DFT results

* ferroelectric LiTaO$_3$, Zr substitutional on Li: DD-RSH-CAM nearest-neighbour Zr–O distance, charge state +3 2.03 Å, off-center displacement of Zr (charge state +3) 0.03 Å, nearest-neighbour Zr–O distance, charge state +1 2.10 Å, off-center displacement of Zr (charge state +1) 0.29 Å
* perovskite SrTiO$_3$ supercell of 8 formula units with 1 Sr replaced by La and another 1 by Li, lowest arrangement found, stress-free, space group Amm2, pseudocubic axes a ≤ b ≤ c: DFT (PBEsol) (remark: not checked against measurements; omits the quantum motion that keeps real SrTiO3 non-polar; includes local shifts around the defects) mean polar displacement Δ_Ti along a 0.000 Å, average polar displacement of Ti along b 0.098 Å, polar displacement parallel to c averaged over titanium sites 0.098 Å